amorphous In₀.₉₅Al₀.₀₅O₁.₅ / r²SCAN+rVV10 (remark: a learned potential made the glass) / c_v (harmonic, 100 K): 0.167 J g⁻¹ K⁻¹ / c_v (harmonic, 150 K): 0.241 J g⁻¹ K⁻¹ / c_v (harmonic, 200 K): 0.297 J g⁻¹ K⁻¹ / c_v (harmonic, 250 K): 0.338 J g⁻¹ K⁻¹ / c_v (harmonic, 300 K): 0.367 J g⁻¹ K⁻¹ / c_v (harmonic, 400 K): 0.403 J g⁻¹ K⁻¹
amorphous Ta₀.₄₈Ti₀.₂₆W₀.₂₆O₂.₅ / r²SCAN+rVV10 (remark: a learned potential made the glass) / c_v (harmonic, 500 K): 0.407 J g⁻¹ K⁻¹ / c_v (harmonic, 600 K): 0.422 J g⁻¹ K⁻¹
amorphous Co₀.₆₇Fe₀.₀₅Si₀.₁₂B₀.₁₆ / r2SCAN (remark: a learned potential made the glass) / c_v (harmonic, 100 K): 0.228 J g⁻¹ K⁻¹ / c_v (harmonic, 150 K): 0.328 J g⁻¹ K⁻¹ / c_v (harmonic, 200 K): 0.389 J g⁻¹ K⁻¹ / c_v (harmonic, 250 K): 0.428 J g⁻¹ K⁻¹ / c_v (harmonic, 300 K): 0.453 J g⁻¹ K⁻¹ / c_v (harmonic, 400 K): 0.482 J g⁻¹ K⁻¹
amorphous Ta36Zr28Y20Sc16 oxide / r²SCAN+rVV10 (remark: a learned potential made the glass) / c_v (harmonic, 100 K): 0.156 J g⁻¹ K⁻¹ / c_v (harmonic, 150 K): 0.238 J g⁻¹ K⁻¹ / c_v (harmonic, 200 K): 0.301 J g⁻¹ K⁻¹ / c_v (harmonic, 250 K): 0.348 J g⁻¹ K⁻¹ / c_v (harmonic, 300 K): 0.383 J g⁻¹ K⁻¹ / c_v (harmonic, 400 K): 0.427 J g⁻¹ K⁻¹
amorphous Hf₀.₄₈Nb₀.₂₂La₀.₂Ti₀.₁O₂.₀₁ / r²SCAN+rVV10 (remark: a learned potential made the glass) / c_v (harmonic, 100 K): 0.144 J g⁻¹ K⁻¹ / c_v (harmonic, 150 K): 0.213 J g⁻¹ K⁻¹ / c_v (harmonic, 200 K): 0.267 J g⁻¹ K⁻¹ / c_v (harmonic, 250 K): 0.306 J g⁻¹ K⁻¹ / c_v (harmonic, 300 K): 0.335 J g⁻¹ K⁻¹ / c_v (harmonic, 400 K): 0.372 J g⁻¹ K⁻¹
amorphous SiZrBOxNy (Si:Zr:B = 69:24:7, O:N = 50:50) / r²SCAN+rVV10 (remark: a learned potential made the glass) / c_v (harmonic, 500 K): 0.779 J g⁻¹ K⁻¹ / c_v (harmonic, 600 K): 0.828 J g⁻¹ K⁻¹
amorphous Fe₀.₅₇Hf₀.₁₃Zr₀.₁B₀.₂ / r2SCAN (remark: a learned potential made the glass) / c_v (harmonic, 100 K): 0.188 J g⁻¹ K⁻¹ / c_v (harmonic, 150 K): 0.252 J g⁻¹ K⁻¹ / c_v (harmonic, 200 K): 0.289 J g⁻¹ K⁻¹ / c_v (harmonic, 250 K): 0.313 J g⁻¹ K⁻¹ / c_v (harmonic, 300 K): 0.328 J g⁻¹ K⁻¹ / c_v (harmonic, 400 K): 0.346 J g⁻¹ K⁻¹
amorphous Al67Hf33 oxide / r²SCAN+rVV10 (remark: a learned potential made the glass) / c_v (harmonic, 500 K): 0.547 J g⁻¹ K⁻¹ / c_v (harmonic, 600 K): 0.572 J g⁻¹ K⁻¹
amorphous Ti₀.₈₉Ta₀.₁₁O₂.₀₅₅ / r²SCAN+rVV10 (remark: a learned potential made the glass) / c_v (harmonic, 500 K): 0.700 J g⁻¹ K⁻¹ / c_v (harmonic, 600 K): 0.727 J g⁻¹ K⁻¹
amorphous Ge₀.₀₇Sb₀.₃₃Se₀.₁S₀.₅ / r²SCAN+rVV10 (remark: a learned potential made the glass) / c_v (harmonic, 100 K): 0.226 J g⁻¹ K⁻¹ / c_v (harmonic, 150 K): 0.279 J g⁻¹ K⁻¹ / c_v (harmonic, 200 K): 0.308 J g⁻¹ K⁻¹ / c_v (harmonic, 250 K): 0.324 J g⁻¹ K⁻¹ / c_v (harmonic, 300 K): 0.334 J g⁻¹ K⁻¹ / c_v (harmonic, 400 K): 0.345 J g⁻¹ K⁻¹
amorphous Co₀.₈₈P₀.₁₂ / r2SCAN (remark: a learned potential made the glass; some cells are partly ordered) / c_v (harmonic, 100 K): 0.239 J g⁻¹ K⁻¹ / c_v (harmonic, 150 K): 0.324 J g⁻¹ K⁻¹ / c_v (harmonic, 200 K): 0.369 J g⁻¹ K⁻¹ / c_v (harmonic, 250 K): 0.395 J g⁻¹ K⁻¹ / c_v (harmonic, 300 K): 0.410 J g⁻¹ K⁻¹ / c_v (harmonic, 400 K): 0.426 J g⁻¹ K⁻¹
amorphous Hf70Al21Ti9 oxide / r²SCAN+rVV10 (remark: a learned potential made the glass) / c_v (harmonic, 500 K): 0.385 J g⁻¹ K⁻¹ / c_v (harmonic, 600 K): 0.400 J g⁻¹ K⁻¹
amorphous Ge₀.₂₉Si₀.₃Se₀.₂₂S₀.₁₉ / r²SCAN+rVV10 (remark: a learned potential made the glass) / c_v (harmonic, 500 K): 0.449 J g⁻¹ K⁻¹ / c_v (harmonic, 600 K): 0.455 J g⁻¹ K⁻¹
amorphous Fe₀.₈₁Co₀.₀₉B₀.₁ / r2SCAN (remark: a learned potential made the glass) / c_v (harmonic, 100 K): 0.234 J g⁻¹ K⁻¹ / c_v (harmonic, 150 K): 0.327 J g⁻¹ K⁻¹ / c_v (harmonic, 200 K): 0.378 J g⁻¹ K⁻¹ / c_v (harmonic, 250 K): 0.408 J g⁻¹ K⁻¹ / c_v (harmonic, 300 K): 0.427 J g⁻¹ K⁻¹ / c_v (harmonic, 400 K): 0.448 J g⁻¹ K⁻¹
amorphous Zr₀.₅₃Ta₀.₄₇O₂.₂₃₅ / r²SCAN+rVV10 (remark: a learned potential made the glass) / c_v (harmonic, 500 K): 0.423 J g⁻¹ K⁻¹ / c_v (harmonic, 600 K): 0.438 J g⁻¹ K⁻¹
amorphous Zr₀.₈₇Y₀.₁₃O₁.₉₃₅ / r²SCAN+rVV10 (remark: a learned potential made the glass) / c_v (harmonic, 500 K): 0.539 J g⁻¹ K⁻¹ / c_v (harmonic, 600 K): 0.557 J g⁻¹ K⁻¹
amorphous Sb10Te75Se15 / r²SCAN+rVV10 (remark: a learned potential made the glass) / c_v (harmonic, 100 K): 0.176 J g⁻¹ K⁻¹ / c_v (harmonic, 150 K): 0.192 J g⁻¹ K⁻¹ / c_v (harmonic, 200 K): 0.199 J g⁻¹ K⁻¹ / c_v (harmonic, 250 K): 0.202 J g⁻¹ K⁻¹ / c_v (harmonic, 300 K): 0.204 J g⁻¹ K⁻¹ / c_v (harmonic, 400 K): 0.206 J g⁻¹ K⁻¹
amorphous Hf₀.₄₆Al₀.₄₄La₀.₀₅Si₀.₀₅O₁.₇₅₅ / r²SCAN+rVV10 (remark: a learned potential made the glass) / c_v (harmonic, 500 K): 0.456 J g⁻¹ K⁻¹ / c_v (harmonic, 600 K): 0.475 J g⁻¹ K⁻¹
amorphous Al₀.₆₅Si₀.₁₃Hf₀.₁₂Sr₀.₁O₁.₅₇₅ / r²SCAN+rVV10 (remark: a learned potential made the glass) / c_v (harmonic, 500 K): 0.703 J g⁻¹ K⁻¹ / c_v (harmonic, 600 K): 0.738 J g⁻¹ K⁻¹
amorphous Al68Hf20Nb12 oxide / r²SCAN+rVV10 (remark: a learned potential made the glass) / c_v (harmonic, 500 K): 0.623 J g⁻¹ K⁻¹ / c_v (harmonic, 600 K): 0.653 J g⁻¹ K⁻¹
amorphous Zn₀.₆₄In₀.₁₈Sn₀.₁₈O₁.₂₇ / r²SCAN+rVV10 (remark: a learned potential made the glass) / c_v (harmonic, 100 K): 0.200 J g⁻¹ K⁻¹ / c_v (harmonic, 150 K): 0.286 J g⁻¹ K⁻¹ / c_v (harmonic, 200 K): 0.351 J g⁻¹ K⁻¹ / c_v (harmonic, 250 K): 0.398 J g⁻¹ K⁻¹ / c_v (harmonic, 300 K): 0.432 J g⁻¹ K⁻¹ / c_v (harmonic, 400 K): 0.473 J g⁻¹ K⁻¹
amorphous SiAlZrOxNy (Si:Al:Zr = 69:20:11, O:N = 69:31) / r²SCAN+rVV10 (remark: a learned potential made the glass) / c_v (harmonic, 100 K): 0.210 J g⁻¹ K⁻¹ / c_v (harmonic, 150 K): 0.352 J g⁻¹ K⁻¹ / c_v (harmonic, 200 K): 0.475 J g⁻¹ K⁻¹ / c_v (harmonic, 250 K): 0.579 J g⁻¹ K⁻¹ / c_v (harmonic, 300 K): 0.665 J g⁻¹ K⁻¹ / c_v (harmonic, 400 K): 0.792 J g⁻¹ K⁻¹
amorphous Ge₀.₂₉As₀.₃₄S₀.₃₇ / r²SCAN+rVV10 (remark: a learned potential made the glass) / c_v (harmonic, 100 K): 0.246 J g⁻¹ K⁻¹ / c_v (harmonic, 150 K): 0.315 J g⁻¹ K⁻¹ / c_v (harmonic, 200 K): 0.354 J g⁻¹ K⁻¹ / c_v (harmonic, 250 K): 0.377 J g⁻¹ K⁻¹ / c_v (harmonic, 300 K): 0.391 J g⁻¹ K⁻¹ / c_v (harmonic, 400 K): 0.406 J g⁻¹ K⁻¹
amorphous Al₀.₇₃Hf₀.₂Y₀.₀₇O₁.₆ / r²SCAN+rVV10 (remark: a learned potential made the glass) / c_v (harmonic, 500 K): 0.632 J g⁻¹ K⁻¹ / c_v (harmonic, 600 K): 0.662 J g⁻¹ K⁻¹
amorphous SiZrOxNy (Si:Zr = 88:12, O:N = 28:72) / r²SCAN+rVV10 (remark: a learned potential made the glass) / c_v (harmonic, 500 K): 0.847 J g⁻¹ K⁻¹ / c_v (harmonic, 600 K): 0.905 J g⁻¹ K⁻¹
amorphous C (ρ = 3.4 g/cm³) / r²SCAN+rVV10 (remark: a learned potential made the glass; the glass is under strong stress) / c_v (harmonic, 500 K): 1.16 J g⁻¹ K⁻¹ / c_v (harmonic, 600 K): 1.36 J g⁻¹ K⁻¹
amorphous In₀.₃₄Sn₀.₂₉Zn₀.₂₉Zr₀.₀₈O₁.₅₄ / r²SCAN+rVV10 (remark: a learned potential made the glass) / c_v (harmonic, 500 K): 0.462 J g⁻¹ K⁻¹ / c_v (harmonic, 600 K): 0.475 J g⁻¹ K⁻¹
amorphous Zr₀.₇₉Hf₀.₂₁Ox / r²SCAN+rVV10 (remark: a learned potential made the glass) / c_v (harmonic, 500 K): 0.473 J g⁻¹ K⁻¹ / c_v (harmonic, 600 K): 0.488 J g⁻¹ K⁻¹
amorphous Fe₀.₅₆B₀.₃₅P₀.₀₉ / r2SCAN (remark: a learned potential made the glass) / c_v (harmonic, 100 K): 0.235 J g⁻¹ K⁻¹ / c_v (harmonic, 150 K): 0.348 J g⁻¹ K⁻¹ / c_v (harmonic, 200 K): 0.427 J g⁻¹ K⁻¹ / c_v (harmonic, 250 K): 0.482 J g⁻¹ K⁻¹ / c_v (harmonic, 300 K): 0.522 J g⁻¹ K⁻¹ / c_v (harmonic, 400 K): 0.571 J g⁻¹ K⁻¹
amorphous In₀.₇₄Al₀.₁₃Hf₀.₁₃O₁.₅₆₅ / r²SCAN+rVV10 (remark: a learned potential made the glass) / c_v (harmonic, 500 K): 0.421 J g⁻¹ K⁻¹ / c_v (harmonic, 600 K): 0.434 J g⁻¹ K⁻¹
amorphous Ge₀.₃₂As₀.₃₂Se₀.₃₆ / r²SCAN+rVV10 (remark: a learned potential made the glass) / c_v (harmonic, 500 K): 0.323 J g⁻¹ K⁻¹ / c_v (harmonic, 600 K): 0.325 J g⁻¹ K⁻¹
amorphous Si₀.₆₄P₀.₂B₀.₀₉Al₀.₀₇O₂.₀₂ / r²SCAN+rVV10 (remark: a learned potential made the glass) / c_v (harmonic, 500 K): 0.982 J g⁻¹ K⁻¹ / c_v (harmonic, 600 K): 1.05 J g⁻¹ K⁻¹